Within r2SCAN+rVV10, CF2/a-Si2N2O (surface groups per nm²: 1.7 NH2, 3.4 OH, 3.4 NH) (non-dissociative adsorption, θ = 0.85 nm⁻²) (remark: one small patch, and a learned potential made the glass; the surface is metastable, as it has a lower form; at best metastable, as a reacted form is lower in r2SCAN+rVV10) is found to have an energy cost of deforming the surface to its adsorbed geometry of 0.53 eV, an E(adsorbate in adsorbed geometry) − E(relaxed free adsorbate) of 0.29 eV, an interaction energy of the strained adsorbate and surface in the distortion/interaction analysis of -1.68 eV, a dispersion component of the adsorption energy from the nonlocal correlation functional of -0.17 eV, a ΔE_ZPE on adsorption of 0.08 eV and a largest harmonic wavenumber of the adsorbed species of 1145 cm^-1.